1. SiO2 in P6222, +1.5% biaxial strain in the (0001) plane: non-SCC DFTB (tight binding) E(ε) − E(0) 2.521 meV/atom, mean in-plane stress (negative in compression) 2.072 GPa
2. Co2PtNi in Cmmm, -2.25% strain applied along the [001] axis: DFT-PBE D(E) averaged from about 0.2 eV below to about 0.2 eV above E_F 1.014 states/eV per atom, Fermi-surface average of v_F 3.413 10⁵ m/s, spin polarization around the Fermi energy -65.23 %, maximum atom-resolved spin moment 1.722 μ_B
3. rutile copper(II) fluoride in P42/mnm: LAK magnetic moment 0.33 Bohr magnetons per atom
4. W2Nb2Si3Ge in Pmm2: PET-OMAD-S (machine-learned potential) enthalpy of formation -0.24 eV per atom